Simulation summary

amorphous In-Zn-O with In:Zn = 1:5, Zn atom (bonded to 4 O; 2.41 Å from the defect) at an O vacancy (charge +2; the missing O was bonded to 4 Zn; nearest metals Zn at 2.1 Å, Zn at 2.4 Å, Zn at 2.5 Å, Zn at 3.1 Å and Zn at 3.2 Å); LAK on r²SCAN geometries (remark: such values missed their lab check; a learned potential made the glass; includes a lasting rearrangement of the glass); ⁶⁷Zn NQCC (C_Q) 41.6 MHz